DFT results

crystal & space group & case & theory & remark & result \\
\hline
In4SbAs3 & P-43m & interstitial F & a hydrogen-like model (on r2SCAN+rVV10's band mass) & a hydrogen-like estimate & acceptor level above the VBM 0.02 eV; distance of the deepest charge transition level from the closer band edge 0.02 eV \\
Mg3GaN & Pm-3m & - & r2SCAN meta-GGA & - & ΔE for the lowest-energy site swap of two unlike atoms 2.25 eV \\
HgCd3 & P63/mmc & - & a learned potential, on slabs that it relaxed and DFT didn't & - & ⟨γ⟩_Wulff (MLIP-relaxed slabs, not DFT-relaxed) 0.65 J/m2; percentage area of the dominant form in the equilibrium habit, from slabs optimised with a machine-learned interatomic potential and not DFT 35 %; flatness of the Wulff construction from slabs optimized with a machine-learned interatomic potential and not with DFT 1.37; equilibrium crystal shape (ECS) elongation from MLFF-relaxed slabs without DFT relaxation 1; Wulff shape sphericity (MLIP-relaxed slabs, no DFT relaxation) 0.92 \\
Sc5Ga2Sb & I4/mcm & (001) surface & RPBE & - & Ead of O using RPBE -3.319 eV \\